{"compound": "V3Ni", "space_group": "Pm-3n", "method": "a calculation of the electrons' pair interaction (RPA screening on LDA's bands, with Morel-Anderson retardation)", "Coulomb pseudopotential μ* for a phonon energy of 25 meV": 0.12}